Calculated properties

| Crystal | Case | Functional | Result |
|---|---|---|---|
| gaseous CF3CHFCF3⁻ | doublet, much stretched, anion of: 1,1,1,2,3,3,3-heptafluoropropane | ωB97X-D3(BJ) | shortest C–F interatomic distance 1.347 Å; shortest C-C distance 1.467 Å; shortest C–H interatomic distance 1.077 Å |
| gaseous CF3CH2OCF2CHF2⁻ | doublet, in loosely held pieces, anion of: 1,1,2,2-tetrafluoroethyl 2,2,2-trifluoroethyl ether | ωB97X-D3(BJ) | shortest C–F interatomic distance 1.349 Å; shortest C-C distance 1.475 Å; shortest C–H interatomic distance 1.092 Å; shortest C–O interatomic distance 1.245 Å |